Simulation summary

Task: estimate the DFT (r2SCAN) result for Y3TaInAlSi4 (No. 6).
Answer: total magnetic moment per atom 0.0 Bohr magnetons per atom

As measured, BN (R3m) has a density of 2.25 g/cm³ (rhombohedral). As measured, BN (phase not stated) has a cohesive energy of 306.13 kcal/mol, or 6.6375 eV per atom (single crystal, 0 K).
Task: estimate the r2SCAN+rVV10 result for rhombohedral BN.
Answer: calculated density 2.34 g cm⁻³, E_hull (compound itself excluded from the hull) -1229 meV per atom and energy of cohesion 6.96 eV atom⁻¹

Task: estimate the r2SCAN+U result for monazite LaCrO4.
Answer: bulk modulus 106 GPa

Q: What does DFT (r2SCAN) give for HfSnO4 (No. 65) (temperature: 300)?
A: The r2SCAN-BTE phonon thermal conductivity at 300 K, maximised over all directions is 46.78 W/(m·K), the κL (avg., isotopically pure, 300 K, r2SCAN-BTE) is 33.47 W/(m·K), the four-phonon contribution to the total scattering rate of heat-carrying phonons at 300 K (BTE, r2SCAN) is 3.5 %, the mean free path above which phonons carry half of the heat at 300 K (Boltzmann transport, r²SCAN) is 76.3 nm, the κ_lat along the a axis at 300 K from the phonon Boltzmann equation in r2SCAN is 26.96 W/(m·K) and the component of the lattice thermal conductivity tensor along b at 300 K (DFT-r2SCAN, BTE) is 24.83 W/(m·K).